Calculated properties

Task: estimate the PBEsol on HSE06 bands + SOC result for trigonal SrAlGeH (P3m1) (+1% (0001) biaxial strain).
Answer: electron mobility (directional average, 300 K) 202.0 cm² V⁻¹ s⁻¹, electron mobility at 300 K averaged over directions in the strained plane 270.0 cm² V⁻¹ s⁻¹, μe at 300 K (⊥ strained plane) 66.00 cm² V⁻¹ s⁻¹, hole mobility μh at 300 K (averaged over directions) 226.5 cm² V⁻¹ s⁻¹, mean in-plane hole mobility at 300 K (plane of strain) 259.3 cm² V⁻¹ s⁻¹ and μh (300 K, perpendicular to the strained plane) 160.8 cm² V⁻¹ s⁻¹

Task: estimate the PBEsol on HSE06 bands + SOC result for rhombohedral B₂AsSb (R3m) (-3% uniaxial strain parallel to [0001]).
Answer: electron mobility (directional average, 300 K) 331.7 cm² V⁻¹ s⁻¹, μe along the stress axis at 300 K 201.1 cm² V⁻¹ s⁻¹, average electron mobility perpendicular to the stress at 300 K 397.0 cm² V⁻¹ s⁻¹, hole mobility μh at 300 K (averaged over directions) 1489 cm² V⁻¹ s⁻¹, longitudinal hole mobility μh (along the stress, T = 300 K) 1421 cm² V⁻¹ s⁻¹ and mean transverse hole mobility μh (⊥ loading axis, T = 300 K) 1523 cm² V⁻¹ s⁻¹

Task: estimate the PBEsol on HSE06 bands + SOC result for InAlN2 (R-3m) (+2% biaxial strain in the (0001) plane).
Answer: electron mobility (directional average, 300 K) 1189 cm² V⁻¹ s⁻¹, electron mobility at 300 K averaged over directions in the strained plane 1164 cm² V⁻¹ s⁻¹, μe at 300 K (⊥ strained plane) 1239 cm² V⁻¹ s⁻¹, hole mobility μh at 300 K (averaged over directions) 61.46 cm² V⁻¹ s⁻¹, mean in-plane hole mobility at 300 K (plane of strain) 44.19 cm² V⁻¹ s⁻¹ and μh (300 K, perpendicular to the strained plane) 96.01 cm² V⁻¹ s⁻¹

Q: What does PBEsol on HSE06 bands + SOC give for rock-salt MgSe (Fm-3m) (+5.4% shear strain between [110] and [001])?
A: The electron mobility (directional average, 300 K) is 143.5 cm² V⁻¹ s⁻¹ and the hole mobility μh at 300 K (averaged over directions) is 48.13 cm² V⁻¹ s⁻¹.

Q: What does PBEsol on HSE06 bands + SOC give for tetragonal GaAl₂N₃ (I4/mmm) (-2.25% (100) biaxial strain)?
A: The electron mobility (directional average, 300 K) is 493.3 cm² V⁻¹ s⁻¹, the electron mobility at 300 K averaged over directions in the strained plane is 419.1 cm² V⁻¹ s⁻¹, the μe at 300 K (⊥ strained plane) is 641.6 cm² V⁻¹ s⁻¹, the hole mobility μh at 300 K (averaged over directions) is 80.73 cm² V⁻¹ s⁻¹, the mean in-plane hole mobility at 300 K (plane of strain) is 107.6 cm² V⁻¹ s⁻¹ and the μh (300 K, perpendicular to the strained plane) is 27.03 cm² V⁻¹ s⁻¹.

Task: estimate the PBEsol on HSE06 bands + SOC result for zinc-blende cadmium sulfide (F4̄3m) (+1.5% (110) biaxial strain).
Answer: electron mobility (directional average, 300 K) 379.5 cm² V⁻¹ s⁻¹, electron mobility at 300 K averaged over directions in the strained plane 388.1 cm² V⁻¹ s⁻¹, μe at 300 K (⊥ strained plane) 362.2 cm² V⁻¹ s⁻¹, hole mobility μh at 300 K (averaged over directions) 41.55 cm² V⁻¹ s⁻¹, mean in-plane hole mobility at 300 K (plane of strain) 23.26 cm² V⁻¹ s⁻¹ and μh (300 K, perpendicular to the strained plane) 78.12 cm² V⁻¹ s⁻¹
Measurements on unstrained CdS (P63mc) find a hole mobility of 0.005 m²/(V s) (300 K, pure). Measurements on unstrained CdS (sphalerite, F-43m) find an electron mobility of 20 cm²/(V s).

Q: What does PBEsol on HSE06 bands + SOC give for c-boron phosphide (-1.5% (001) biaxial strain)?
A: The electron mobility (directional average, 300 K) is 1616 cm² V⁻¹ s⁻¹, the electron mobility at 300 K averaged over directions in the strained plane is 1289 cm² V⁻¹ s⁻¹, the μe at 300 K (⊥ strained plane) is 2271 cm² V⁻¹ s⁻¹, the hole mobility μh at 300 K (averaged over directions) is 1863 cm² V⁻¹ s⁻¹, the mean in-plane hole mobility at 300 K (plane of strain) is 1573 cm² V⁻¹ s⁻¹ and the μh (300 K, perpendicular to the strained plane) is 2442 cm² V⁻¹ s⁻¹.
As measured, unstrained BP (F-43m) has an electron mobility of 120 cm²/(V s) (300 K, drift mobility, purest material) and a hole mobility of 70 cm²/(V s) (300 K).

Q: What does PBEsol on HSE06 bands + SOC give for magnesium oxide ([001]–[110] shear strain: +4.5%)?
A: The electron mobility (directional average, 300 K) is 291.4 cm² V⁻¹ s⁻¹.
In experiments on unstrained MgO (rocksalt, Fm-3m), the electron mobility is 10 cm²/(V s) (300 K, Hall mobility).

Q: What does PBEsol on HSE06 bands + SOC give for rhombohedral AlBN₂ (R3m) (+3% (0001) biaxial strain)?
A: The electron mobility (directional average, 300 K) is 138.8 cm² V⁻¹ s⁻¹, the electron mobility at 300 K averaged over directions in the strained plane is 120.6 cm² V⁻¹ s⁻¹ and the μe at 300 K (⊥ strained plane) is 175.3 cm² V⁻¹ s⁻¹.

Task: estimate the PBEsol on HSE06 bands + SOC result for CuAu-ordered GaAlAs2 (P-4m2) (-1.2% uniaxial strain along [001]).
Answer: electron mobility (directional average, 300 K) 1216 cm² V⁻¹ s⁻¹, μe along the stress axis at 300 K 1219 cm² V⁻¹ s⁻¹, average electron mobility perpendicular to the stress at 300 K 1214 cm² V⁻¹ s⁻¹, hole mobility μh at 300 K (averaged over directions) 249.6 cm² V⁻¹ s⁻¹, longitudinal hole mobility μh (along the stress, T = 300 K) 296.2 cm² V⁻¹ s⁻¹ and mean transverse hole mobility μh (⊥ loading axis, T = 300 K) 226.3 cm² V⁻¹ s⁻¹

Q: What does PBEsol on HSE06 bands + SOC give for orthorhombic Sc₂GaN₃ (Immm)?
A: The electron mobility (directional average, 300 K) is 298.6 cm² V⁻¹ s⁻¹ and the hole mobility μh at 300 K (averaged over directions) is 133.3 cm² V⁻¹ s⁻¹.

Task: estimate the PBEsol on HSE06 bands + SOC result for gallium antimonide (+1.2% (001) biaxial strain).
Answer: electron mobility (directional average, 300 K) 43970 cm² V⁻¹ s⁻¹, electron mobility at 300 K averaged over directions in the strained plane 42220 cm² V⁻¹ s⁻¹, μe at 300 K (⊥ strained plane) 47460 cm² V⁻¹ s⁻¹, hole mobility μh at 300 K (averaged over directions) 1997 cm² V⁻¹ s⁻¹, mean in-plane hole mobility at 300 K (plane of strain) 1408 cm² V⁻¹ s⁻¹ and μh (300 K, perpendicular to the strained plane) 3176 cm² V⁻¹ s⁻¹
Experimentally, unstrained GaSb (ZnS type, F-43m) has a hole mobility of 1400 cm²/(V s). Experimentally, unstrained GaSb (sphalerite, F-43m) has an electron mobility of 4000 cm²/(V s) (298 K).